| crystal | space group | theory | V_zz(Fr) [×10²¹ V/m²] | (V_xx − V_yy)/V_zz at the Fr site | V_zz(V) [×10²¹ V/m²] | (V_xx − V_yy)/V_zz at the V site | magnitude of the V quadrupole coupling constant [MHz] | highest nuclear quadrupole resonance frequency of vanadium [MHz] |
|---|---|---|---|---|---|---|---|---|
| Fr2VSe3 (francium vanadium selenide) | Cmcm | r2SCAN+rVV10 | -14.0 | 0.76 | 8.22 | 0.01 | 10.3 | 2.22 |